First-principles data

r2SCAN run on Mg₈PtZn₂ (No. 12) finished: mean Mg Bader volume = 8.0 Å^3, mean Pt Bader volume = 55.8 Å^3, mean Zn Bader volume = 46.4 Å^3